AM05 run on scandium indium aluminum nitride Sc₂InAlN₄ in R3m, no. 160 finished: mean electron effective mass = 0.43 electron masses
SOGGA11-X run on magnesium vanadium sulfide MgV₂S₆ in C2/m, no. 12 finished: calculated band gap = 3.23 eV